RPBE against the same mixture relaxed again gives ZrCaGe2O7 in C2, No. 5 (compare: mixture) a RPBE energy relative to the mixture of competing phases of -55 meV/atom. RPBE against the same mixture relaxed again gives VRuTe3 in P2_1/m, No. 11 (compare: mixture) a RPBE energy relative to the mixture of competing phases of 49 meV/atom. RPBE against the same mixture relaxed again gives RhMoP in Pnma, No. 62 (compare: mixture) a RPBE energy relative to the mixture of competing phases of 9 meV/atom. RPBE against the same mixture relaxed again predicts that chalcopyrite SnMgSb2 (compare: mixture) has a RPBE energy relative to the mixture of competing phases of 11 meV/atom.